Task: estimate the r2SCAN+rVV10 result for Bi3Eu2Na3Sr (Amm2, orthorhombic).
Answer: volume per atom 32.1 A^3/atom

Task: estimate the r2SCAN result for Ti3NbZn (C2/m).
Answer: volume per atom 16.8 A^3/atom